Calculations on the (001) surface of Ta2NbGe4Si2 (C222) (13.4 Å film) with r²SCAN yield a work function φ of 4.39 eV. Calculations on trigonal NbSe4W (#164) with PBE+rVV10L yield a N(E) within ~0.4 eV of EF of 0.385 states/eV per atom.